Computed values

Q: What does r²SCAN give for Nb₄SeS (P4mm)?
A: The density is 7.18 g/cm³, the energy above competing phases is 22 meV/atom, the cohesive energy is 5.89 eV/atom and the states at Fermi level is 0.57 per eV per atom.

Q: What does r2SCAN+rVV10 give for Cu₂CdSi₂P₄ (I4̄)?
A: The density is 4.07 g/cm³ and the cohesive energy is 3.77 eV/atom.